Computed values

ZrSi2O6 (C2/c)
functional: DFT (r2SCAN)
remark: with a line 89% as strong at 994 cm⁻¹
frequency of the strongest IR mode between 770 and 1250 cm⁻¹: 824 1/cm